an O vacancy with added S near the interface of amorphous HfO2 on amorphous In2O3, 0.0 Å into the amorphous HfO2 from interface 1; HSE (remark: one site in one model; a metastable level; the glass itself may hold the carrier; the defect moves or rebonds away from this site; includes a wider rearrangement of the stack; an unsure charge correction; its depth differs with its charge; this method missed its lab check); +5/+4 CTL referenced to the VBM of amorphous In2O3 0.56 eV
regular O atom near the interface of Al2O3 on cation-terminated In0.5Ga0.5As(001), 1.5 Å into the amorphous Al2O3 from interface 2, the lower cation-terminated (001) face of In0.5Ga0.5As against Al2O3, total charge +1, reaction: H in a bond of the channel → H on the interface's O; HISS + transition-state theory with a kT/h prefactor (remark: one path at one site in one model; the bonds that change differ from those named; the products have a lower arrangement; not checked against measurements); log10 of the ZPE-corrected reverse rate constant in s⁻¹ at 125 °C -9.4; log10 of the ZPE-corrected reverse rate constant in s⁻¹ at 400 °C 0.0
vapor-phase conversion of RhH(CO)4 to Rh(N(CH3)2)(CO)4 by ligand exchange with SiH3N(CH3)2 (byproduct SiH4); ωB97M-V//ωB97X-D3(BJ) (remark: not checked against measurements); enthalpy change of the reaction at 298 K 145.7 kJ mol⁻¹; ΔG_r at 1 bar and 100 °C 158.1 kJ mol⁻¹; ΔG_r at 1 bar and 200 °C 161.8 kJ mol⁻¹; ΔG_r at 1 bar and 300 °C 165.4 kJ mol⁻¹; ΔG_r at 1 bar and 400 °C 169.1 kJ mol⁻¹
Pt(MeCp)Me3 adsorbed on hydroxylated bixbyite In2O3(111), with 3.4 bridging OH per nm², coverage 0.56 × 10¹⁴ cm⁻², molecular state; rev-vdW-DF2//r²SCAN+rVV10 (remark: not checked against measurements); adsorption energy (negative if bound) -0.77 eV
β-gallium(III) oxide in C2/m, #12, Pd_Ga, charge -1, spin 1, on the Ga site with 6 O at a mean 2.00 Å, about Cs symmetry, nucleus: Ga with 4 O at 1.79 to 1.87 Å, 3.4 Å from the atom with the most spin, mean of 2 alike; PBEsol on HSE06 geometries (remark: the isotropic part lacks core polarization); A_iso(⁶⁹Ga) 9.03 MHz; anisotropic part (A∥ − a_iso)/2 of the ⁶⁹Ga hyperfine interaction 1.34 MHz
indium zinc oxide (amorphous, 1 In per 1 Zn), O atom (bonded to 2 In and 2 Zn; 2.66 Å from the defect) at interstitial H (charge +1; as a hydroxyl; nearest metals Zn at 2.5 Å, Zn at 2.5 Å, In at 2.7 Å, In at 3.0 Å and In at 3.0 Å); r²SCAN (remark: such values missed their lab check; a learned potential made the glass); ¹⁷O quadrupolar coupling constant C_Q -2.41 MHz; EFG asymmetry parameter η 0.38
complex of an O vacancy and 2 substitutional La (replacing 2 neighboring Hf) close to the amorphous HfO2/amorphous SiO2 interface, 2.7 Å deep in a-HfO2, measured from interface 1; TASK (remark: one site in one model; the glass itself may hold the carrier; includes a wider rearrangement of the stack; the same calculation in HSE06 missed its lab check); 0/-1 CTL referenced to the VBM of amorphous HfO2 4.40 eV; -1/-2 CTL referenced to the VBM of amorphous HfO2 5.27 eV
indium gallium oxide (amorphous, 1 In per 2 Ga), In atom (bonded to 6 O at 2.11 to 2.35 Å), no defects, quench #7; HSE06 on r²SCAN geometries (remark: such values missed their lab check, which had only other elements; a learned potential made the glass); indium-115 quadrupolar coupling C_Q 171 MHz
β-phase Si3N4(0001) with F and NH densities of 6.0 and 6.0 per nm², Hf atom (bonded to 4 Cl, and to F of the surface) of intact adsorbed HfCl4, θ = 0.67 nm⁻²; HSE06 ΔSCF on r²SCAN+rVV10 geometries (remark: its lab check passed, but had no case like this; its calibration, in a metal, may not carry over; less sure for a transition metal in a compound); Hf 4f7/2 BE (vs. E_vac of the adsorbate-free surface, one-point calibration to experiment) 23.16 eV
O interstitial in amorphous In-Ga-O (In:Ga = 1:5), where it rests as peroxide at charge 0, bond lengths O–Ga 1.87, 2.12 Å on one end and O–Ga 1.89 Å on the other; HSE (remark: a learned potential made the glass; not checked against measurements, and a related check on crystals missed; a single hole may be bound too weakly; one site in one model; includes a lasting rearrangement of the glass); correlation energy U -0.51 eV
V_O decorated with 2 H near the interface between Al2O3 and the (0001) face of 4H-SiC, 0.8 Å into a-Al2O3 from interface 1, Al2O3/4H-SiC(0001) (Si face); HSE (remark: one site in one model; includes a wider rearrangement of the stack; not checked against measurements); −ΔE for the capture of 2 free H atoms, with q = 0 before and after capture 4.46 eV; binding energy (positive if bound) relative to 2 free H atoms (Fermi level at mid-gap of 4H-SiC) 5.03 eV; binding energy (positive if bound) relative to 2 free H atoms (Fermi level at the CBM of 4H-SiC) 4.46 eV
reaction HCOOH* → HCO* + OH* on Ir(111) precovered with 1.9 hfac per nm², 1.61 nm² cell, hfac: hexafluoroacetylacetonate; harmonic transition-state theory on r²SCAN+rVV10//rev-vdW-DF2 (remark: the same calculation in rev-vdW-DF2 missed its lab check on clean surfaces' barriers); log10 k_fwd (s⁻¹) at 200 °C 8.4; log10 k_fwd (s⁻¹) at 300 °C 9.0; log10 k_fwd (s⁻¹) at 400 °C 9.4
reactant complex of the gas-phase oxidative addition Ru(cymene) + CH3OH → RuH(cymene)(CH3O), triplet; cymene: p-cymene; r²SCAN-D4//ωB97X-D3(BJ) (ωB97X-V for some structures) (remark: not checked against measurements); ΔH_298 with respect to the isolated reactants -73.9 kJ mol⁻¹
the aqueous cleavage of the Hf-N bond of Hf(OH)3-NHHf(OH)3 (a cluster model of the oxidised surface of a nitride of Hf) by acid hydrolysis with H3O⁺, 3 further explicit waters, etchant at 1 mol/L, hydrolysis; r²SCAN-D4/SMD//B3LYP-D4 (remark: this method missed its lab check; includes the metal's uptake of water; the metal may hold too few waters; forms with a further bridge, which can be much lower, were left out); free energy of the pre-reaction complex with respect to the isolated reactants at 25 °C -184.3 kJ mol⁻¹
Sn adatom defect on a suspended 1T-PtSe2 monolayer; r²SCAN+rVV10 (remark: such values missed their lab check); charge-state transition level (2+/+) referenced to the VBM -0.14 eV; charge-state transition level (2+/+) under the CBM 1.71 eV; ε(+2/+1) vs. vacuum -6.09 eV; charge-state transition level (+/0) referenced to the VBM 0.46 eV; charge-state transition level (+/0) under the CBM 1.11 eV; ε(+1/0) vs. vacuum -5.49 eV
slab of Si0.5Ge0.5(100)-(2×1) with each dimer atom capped by a single H and HCl subsequently added at an areal density of 0.8 nm⁻², recoil ejection of SiCl from the surface, outward-normal kick to the whole SiCl group, 1 Si-Si and 2 Si-Ge bonds to the surface, Si 1.93 Å below the highest atom, 1.22 nm² cell, 0 K; r²SCAN (remark: on a coarse k-mesh that may miss the band edges); calculated E_g (slab, before recoil) 1.75 eV